## TiNb₂N₃ (P3̄m1)
SevenNet-l3i5 (machine-learned potential) results
formation energy: -1.21 eV/atom

## ordered ZnS₀.₈Te₀.₂ (I4̄m2)
DFT-PBEsol results
formation energy: -0.69 eV/atom

## PbSn₂C₃ (P3m1)
DFT-PBE results
formation energy: 1.08 eV/atom

## HfGeSiTe6 (P2)
MACE-MPA-0 (machine-learned potential) results
formation energy: -0.05 eV/atom

## Re₆Pb₂MnO₁₈ (R3̄m)
PBE+U results
formation energy: -1.88 eV/atom

## BaHf₃O₆ (P4/mmm)
DFT-PBEsol results
formation energy: -2.81 eV/atom

## InAlNSb (Cm)
DFT-PBEsol results
formation energy: -0.19 eV/atom

## Ti₂AgCu (P4mm)
PET-MAD-S 1.6 (machine-learned potential) results
formation energy: -0.08 eV/atom

## Mg₂HfZrO₆ (P4/mmm)
DFT-PBEsol results
formation energy: -2.63 eV/atom

## Tm₃Ni₈Si₄ (P6₃mc)
DFT-PBE results
formation energy: -0.68 eV/atom

## ordered In₀.₅Ga₁.₅O₃ (R3̄), ordered, space group R3̄, 50% unlike pairs
DFT-PBEsol results
formation energy: -1.85 eV/atom

## Ti7C2N5 (C2/m), C2/m order with 43% unlike pairs
DFT-r2SCAN results
remark: doubtful: it includes the strain energy of another functional's geometry
formation energy: -1.74 eV/atom

## PbSi2CGe2 (Imm2)
PET-OMat-S (machine-learned potential) results
remark: doubtful: it relaxed to a cell whose proportions differ from the given one's by over 8%
formation energy: 0.42 eV/atom

## Ga₃Al₄P₇ (R3m), ordered, space group R3m, 14% unlike pairs
revPBE+D3(BJ) results
remark: doubtful: it includes the strain energy of another functional's geometry
formation energy: -0.49 eV/atom

## Li₂Co₃TaO₈ (R3̄m)
PW91 results
remark: doubtful: it includes the strain energy of another functional's geometry
formation energy: -1.76 eV/atom

## PbFe4O7 (C2/c)
PBE+U results
formation energy: -1.63 eV/atom